| Crystal | Symmetry | Case | Functional | Remark | Net spin on the atom (in its Voronoi cell) [electrons] |
|---|---|---|---|---|---|
| diamond cubic Si | Fd-3m, #227 | substitutional Pt dopant, charge -1, spin 1/2, about C1 symmetry, nucleus: Si with 4 Si at 2.35 to 2.36 Å, 3.73 Å from the atom with the most spin | r2SCAN on HSE06 geometries | not the lowest state that a search found; the ground state is unsure | 0.034 |